crystal  space group  system  observed  functional  remark  result
PbSnY$_{6}$  P4/mmm, No. 123  -  -  SevenNet-l3i5 (machine-learned potential)  -  bulk elastic modulus 46 GPa
alpha-Br$_{3}$CsPb  -  -  -  PBEsol0  -  calculated E$_{g}$ (direct) 2.987 eV
F$_{4}$PbSr  P4/nmm, No. 129  using the BaPbF$_{4}$ cell parameters  -  revPBE+D3(BJ)  -  calculated E$_{g}$ (direct) 4.375 eV
In3Al3P4As2  Cm  -  -  PBEsol  -  calculated bandgap energy 1.07 eV
14H-CSi  P3m1, No. 156  under biaxial strain of -3.6% in the (0001) plane  unstrained CSi (cubic, F-43m): smallest direct gap 6.0 eV (300 K)  HSE06@PBE  -  calculated E$_{g}$ (direct) 3.896 eV
Ti  Im$\bar{3}$m, No. 229  -  -  MACE-MPA-0 (machine-learned potential)  doubtful: the cell is unstable against strain in DFT  C$_{11}$ 71.16 GPa; C$_{12}$ 94.94 GPa; C$_{44}$ 31.87 GPa
Ca$_{3}$O$_{4}$Zn  P$\bar{6}$m2, No. 187  -  -  r2SCAN  -  enthalpy of formation -2.68 eV/atom
ordered Sn$_{0.125}$Si$_{0.375}$Ge$_{0.5}$  Amm2, No. 38  under biaxial strain of -1% in the (010) plane  -  LDA  -  mean atomic volume 22.4 Å³ per atom
Al$_{2}$In$_{2}$OS$_{5}$  C2, No. 5  -  -  PBEsol  -  conduction-band effective mass 0.15 mₑ
AlB5N3P3  Cm  -0.8% biaxial strain in the (001) plane  -  PBE+D3(BJ)  -  distance from boron to the furthest atom in its first coordination sphere 1.879 Å; out-of-plane strain normal to (001) 0.400 %
HfZrO4  P21/c  -  -  PBEsol  -  lowest ω$_{opt}$(Γ) (< 0 if imaginary) 87.46 1/cm; ε$_{∞}$ (isotropic average) 4.939; mean long-wavelength refractive index 2.222
ordered PbS$_{0.5}$Se$_{0.5}$  Amm2, No. 38  -  -  LDA  -  lowest ω$_{opt}$(Γ) (< 0 if imaginary) -39.30 1/cm